Relaxed structures from a DFT study of Ga on Si's site next to Mg on Si's site in SiC (P63mc); 4H polytype

They can include metastable forms, forms that only their symmetry keeps from distorting, and reference structures, such as a clean host or a free molecule. Many lattices were held, and may come from another functional. Learned potentials proposed many of the starting structures, and made any amorphous part.

A supercell with the defect (48 C, 1 Ga, 1 Mg and 46 Si atoms, charge -1, net moment 2 μB), relaxed in r2SCAN:
96
Lattice="9.2337 5.3311 0 -9.2337 5.3311 0 0 5.3311 10.0772" pbc="T T T"
Si -1.514 2.631 0.032
Si 0.023 5.32 0.005
Si 3.07 5.33 0.004
Si 9.231 5.334 0.005
Si -1.54 8.028 0.006
Si 4.586 7.968 0.024
C -1.52 2.654 1.916
C 1.54 2.659 1.886
C -6.152 5.326 1.879
C 0.005 5.324 1.89
C 3.077 5.326 1.894
C 6.156 5.331 1.887
C -4.615 7.992 1.884
C -1.539 7.997 1.893
C 1.54 7.992 1.885
C 4.602 7.988 1.909
C 0.003 10.656 1.895
C -3.061 5.317 2.045
Si 0.01 1.768 2.533
Si -4.606 4.445 2.525
Si -1.538 4.441 2.543
Si 1.542 4.434 2.522
Si 4.621 4.435 2.522
Si -6.152 7.099 2.51
Si -3.076 7.092 2.531
Si 0.004 7.103 2.514
Si 3.074 7.101 2.531
Si 6.157 7.111 2.52
Si -1.54 9.773 2.528
Si 1.547 9.769 2.515
C -1.518 4.441 4.436
C 1.543 4.434 4.41
C -6.163 7.101 4.396
C -3.075 7.125 4.431
C 0.012 7.1 4.399
C 3.078 7.102 4.418
C 6.158 7.122 4.403
C -4.612 9.775 4.416
C -1.539 9.776 4.419
C 1.541 9.765 4.409
C 4.607 9.776 4.425
C 0.004 12.432 4.421
Si -3.075 5.339 5.032
Si 0.01 5.329 5.045
Si 3.079 5.325 5.037
Si -7.693 7.991 5.04
Si -4.629 7.993 5.043
Si -1.525 7.993 5.045
Si 1.543 7.991 5.041
Si 4.616 8.007 5.035
Si 7.698 8.004 5.037
Si -3.078 10.682 5.048
Si 0.003 10.655 5.035
Si 3.073 10.662 5.039
C 0.014 5.325 6.928
C -4.716 7.948 6.889
C -1.44 7.946 6.893
C 1.559 7.994 6.928
C 4.613 8.03 6.909
C -6.161 10.655 6.91
C 0.005 10.654 6.916
C 3.062 10.656 6.923
C 6.155 10.675 6.927
C -3.084 10.779 6.909
C 1.52 13.325 6.928
C -1.536 13.36 6.916
Si -1.525 6.222 7.55
Si -6.165 8.877 7.546
Ga -3.08 8.889 7.535
Si 0.01 8.871 7.549
Si 6.151 8.9 7.547
Si -4.644 11.592 7.548
Si -1.526 11.583 7.521
Si 4.598 11.556 7.546
Si 1.544 6.218 7.556
Si 3.078 8.894 7.554
Si 1.534 11.552 7.552
Si -0.001 14.224 7.551
C -6.159 8.887 9.448
C 6.149 8.89 9.446
C 4.6 11.53 9.448
C 1.554 11.56 9.45
C -4.781 11.653 9.367
C -1.337 11.672 9.37
C 0.01 14.233 9.45
C -1.533 6.194 9.453
C 1.514 6.217 9.451
C -3.075 8.638 9.49
C -0.001 8.881 9.452
C 3.062 8.912 9.452
Mg -3.1 10.669 10.021
Si 1.54 7.995 10.071
Si 4.594 7.998 10.06
Si -6.161 10.677 10.056
Si 6.15 10.663 10.071
Si 1.541 13.331 10.072

A supercell with the defect (48 C, 1 Ga, 1 Mg and 46 Si atoms, charge -1, net moment 2 μB), relaxed in HSE06:
96
Lattice="9.2337 5.3311 0 -9.2337 5.3311 0 0 5.3311 10.0772" pbc="T T T"
Si -1.508 2.626 0.036
Si 0.033 5.314 0.01
Si 3.07 5.329 0.003
Si 9.231 5.333 0.004
Si -1.541 8.04 0.01
Si 4.58 7.963 0.027
C -1.518 2.653 1.918
C 1.541 2.659 1.886
C -6.151 5.326 1.878
C 0.006 5.323 1.892
C 3.077 5.326 1.895
C 6.156 5.331 1.888
C -4.615 7.992 1.885
C -1.54 7.997 1.894
C 1.54 7.992 1.885
C 4.601 7.987 1.911
C 0.003 10.655 1.895
C -3.058 5.316 2.041
Si 0.011 1.767 2.534
Si -4.606 4.445 2.526
Si -1.536 4.439 2.545
Si 1.543 4.433 2.523
Si 4.621 4.435 2.523
Si -6.151 7.099 2.51
Si -3.077 7.092 2.532
Si 0.004 7.103 2.515
Si 3.073 7.101 2.533
Si 6.157 7.111 2.521
Si -1.54 9.773 2.529
Si 1.548 9.768 2.515
C -1.517 4.441 4.435
C 1.543 4.433 4.411
C -6.163 7.1 4.396
C -3.075 7.124 4.431
C 0.012 7.1 4.399
C 3.078 7.102 4.419
C 6.158 7.122 4.403
C -4.612 9.775 4.417
C -1.54 9.776 4.42
C 1.541 9.765 4.409
C 4.607 9.776 4.423
C 0.005 12.432 4.422
Si -3.075 5.339 5.031
Si 0.01 5.329 5.045
Si 3.079 5.324 5.037
Si -7.693 7.991 5.041
Si -4.63 7.992 5.043
Si -1.524 7.992 5.045
Si 1.542 7.991 5.041
Si 4.616 8.008 5.035
Si 7.699 8.005 5.035
Si -3.078 10.683 5.048
Si 0.004 10.654 5.034
Si 3.074 10.662 5.039
C 0.014 5.325 6.928
C -4.716 7.948 6.891
C -1.441 7.946 6.893
C 1.558 7.994 6.929
C 4.612 8.032 6.909
C -6.162 10.655 6.911
C 0.006 10.654 6.916
C 3.061 10.656 6.924
C 6.155 10.675 6.927
C -3.085 10.781 6.911
C 1.519 13.325 6.928
C -1.536 13.361 6.915
Si -1.525 6.222 7.549
Si -6.166 8.877 7.546
Ga -3.08 8.891 7.529
Si 0.01 8.871 7.548
Si 6.15 8.9 7.546
Si -4.646 11.594 7.547
Si -1.526 11.585 7.506
Si 4.597 11.555 7.545
Si -0.001 14.225 7.55
Si 1.543 6.218 7.557
Si 3.078 8.894 7.555
Si 1.534 11.552 7.551
C -6.16 8.888 9.449
C 6.147 8.89 9.447
C 4.598 11.53 9.448
C 1.552 11.561 9.449
C -4.782 11.655 9.366
C -1.32 11.681 9.364
C 0.009 14.231 9.45
C -1.534 6.193 9.453
C 1.511 6.217 9.452
C -3.074 8.627 9.492
C -0.001 8.88 9.453
C 3.06 8.913 9.453
Mg -3.106 10.67 10.017
Si 1.541 7.993 10.071
Si 4.591 7.998 10.059
Si -6.162 10.68 10.055
Si 6.149 10.664 10.07
Si 1.541 13.333 10.072

A supercell with the defect (48 C, 1 Ga, 1 Mg and 46 Si atoms, charge -1, net moment 2 μB), relaxed in PBEsol:
96
Lattice="9.2337 5.3311 0 -9.2337 5.3311 0 0 5.3311 10.0772" pbc="T T T"
Si -1.519 2.638 0.027
Si 0.015 5.326 -0.001
Si 3.07 5.332 0.004
Si 9.231 5.334 0.006
Si -1.538 8.02 0
Si 4.591 7.971 0.019
C -1.519 2.654 1.915
C 1.541 2.659 1.886
C -6.152 5.325 1.88
C 0.004 5.324 1.889
C 3.077 5.326 1.894
C 6.156 5.332 1.886
C -4.614 7.992 1.884
C -1.539 7.998 1.891
C 1.54 7.991 1.885
C 4.602 7.987 1.908
C 0.003 10.656 1.895
C -3.064 5.317 2.058
Si 0.01 1.768 2.533
Si -4.61 4.441 2.526
Si -1.535 4.439 2.544
Si 1.54 4.434 2.52
Si 4.62 4.437 2.521
Si -6.152 7.099 2.509
Si -3.076 7.096 2.531
Si 0.002 7.102 2.513
Si 3.073 7.1 2.53
Si 6.157 7.111 2.518
Si -1.54 9.773 2.526
Si 1.546 9.768 2.516
C -1.517 4.44 4.438
C 1.542 4.433 4.41
C -6.163 7.1 4.395
C -3.075 7.127 4.431
C 0.011 7.101 4.399
C 3.078 7.102 4.418
C 6.158 7.121 4.401
C -4.612 9.775 4.413
C -1.539 9.776 4.416
C 1.541 9.765 4.409
C 4.606 9.775 4.425
C 0.005 12.431 4.421
Si -3.074 5.339 5.028
Si 0.011 5.329 5.046
Si 3.079 5.324 5.035
Si -7.693 7.991 5.041
Si -4.629 7.994 5.041
Si -1.526 7.995 5.044
Si 1.543 7.991 5.041
Si 4.617 8.006 5.034
Si 7.699 8.001 5.038
Si -3.078 10.68 5.045
Si 0.003 10.654 5.036
Si 3.073 10.662 5.039
C 0.013 5.326 6.929
C -4.713 7.951 6.889
C -1.443 7.95 6.894
C 1.559 7.993 6.928
C 4.615 8.029 6.907
C -6.161 10.653 6.909
C 0.006 10.653 6.916
C 3.062 10.657 6.924
C 6.156 10.676 6.925
C -3.083 10.771 6.907
C 1.52 13.325 6.928
C -1.538 13.358 6.915
Si -6.166 8.877 7.548
Ga -3.08 8.885 7.544
Si 6.152 8.9 7.547
Si -4.643 11.59 7.544
Si -1.523 11.58 7.535
Si 4.601 11.555 7.548
Si -1.526 6.223 7.553
Si 1.546 6.218 7.558
Si 0.012 8.873 7.551
Si 3.081 8.893 7.555
Si 1.533 11.552 7.556
Si -0.001 14.223 7.555
C -6.16 8.884 9.447
C 6.151 8.892 9.445
C 4.601 11.529 9.448
C -4.787 11.656 9.365
C -1.35 11.666 9.374
C -1.531 6.195 9.453
C 1.518 6.218 9.452
C -3.076 8.649 9.484
C 0.001 8.882 9.452
C 3.063 8.913 9.451
C 1.555 11.558 9.451
C 0.012 14.236 9.451
Mg -3.096 10.671 10.028
Si 1.54 7.996 10.071
Si 4.596 8.003 10.061
Si -6.162 10.67 10.059
Si 6.152 10.665 10.07
Si 1.538 13.329 10.071

A supercell with the defect (48 C, 1 Ga, 1 Mg and 46 Si atoms, charge -1, net moment 2 μB), relaxed in RPBE:
96
Lattice="9.2337 5.3311 0 -9.2337 5.3311 0 0 5.3311 10.0772" pbc="T T T"
Si -1.517 2.636 0.03
Si 0.017 5.325 0
Si 3.07 5.332 0.004
Si 9.231 5.333 0.006
Si -1.539 8.022 0.001
Si 4.589 7.97 0.022
C -1.519 2.654 1.917
C 1.541 2.659 1.886
C -6.152 5.325 1.879
C 0.004 5.324 1.889
C 3.077 5.325 1.894
C 6.156 5.331 1.887
C -4.614 7.992 1.884
C -1.54 7.997 1.891
C 1.54 7.991 1.885
C 4.601 7.987 1.91
C 0.003 10.656 1.896
C -3.063 5.317 2.055
Si 0.01 1.768 2.534
Si -4.609 4.442 2.527
Si -1.536 4.439 2.544
Si 1.54 4.434 2.52
Si 4.621 4.436 2.521
Si -6.152 7.099 2.509
Si -3.076 7.095 2.531
Si 0.003 7.102 2.513
Si 3.073 7.1 2.531
Si 6.157 7.111 2.518
Si -1.54 9.773 2.526
Si 1.546 9.768 2.516
C -1.517 4.44 4.437
C 1.542 4.433 4.41
C -6.163 7.1 4.394
C -3.075 7.127 4.431
C 0.012 7.1 4.398
C 3.078 7.101 4.418
C 6.158 7.122 4.401
C -4.612 9.775 4.414
C -1.54 9.776 4.417
C 1.541 9.765 4.409
C 4.606 9.775 4.425
C 0.005 12.431 4.422
Si -3.075 5.339 5.028
Si 0.011 5.329 5.046
Si 3.079 5.324 5.035
Si -7.693 7.99 5.041
Si -4.63 7.994 5.04
Si -1.525 7.994 5.043
Si 1.543 7.991 5.041
Si 4.616 8.006 5.034
Si 7.699 8.002 5.037
Si -3.078 10.682 5.045
Si 0.002 10.654 5.036
Si 3.072 10.662 5.039
C 0.014 5.325 6.929
C -4.718 7.948 6.887
C -1.437 7.946 6.892
C 1.56 7.993 6.929
C 4.614 8.031 6.907
C -6.161 10.653 6.91
C 0.005 10.653 6.916
C 3.061 10.656 6.924
C 6.155 10.676 6.925
C -3.083 10.779 6.906
C 1.519 13.324 6.928
C -1.537 13.36 6.915
Si -6.168 8.877 7.547
Ga -3.079 8.887 7.543
Si 6.152 8.901 7.547
Si -4.644 11.592 7.544
Si -1.523 11.583 7.531
Si 4.599 11.554 7.547
Si -1.525 6.221 7.552
Si 1.546 6.218 7.558
Si 0.013 8.872 7.551
Si 3.08 8.893 7.555
Si 1.533 11.552 7.555
Si -0.001 14.223 7.554
C -6.16 8.885 9.447
C 6.15 8.891 9.445
C 4.6 11.529 9.448
C -4.785 11.655 9.365
C -1.349 11.667 9.373
C -1.531 6.195 9.452
C 1.517 6.218 9.451
C -3.075 8.648 9.494
C 0 8.882 9.451
C 3.062 8.912 9.452
C 1.554 11.559 9.45
C 0.011 14.236 9.451
Mg -3.096 10.672 10.028
Si 1.54 7.995 10.071
Si 4.596 8.002 10.061
Si -6.162 10.671 10.059
Si 6.151 10.665 10.07
Si 1.539 13.33 10.071
